Computed values

compound  method  distance to the nearest Pt atom (at the step's foot) [Å]  Bader charge (at the step's foot) [e]  magnitude of its Hirshfeld spin moment (at the step's foot) [μB]
Sb/Pt(111) (single adatom, B step, triangular microfacet)  GGA-PBEsol  2.65  0.76  0.00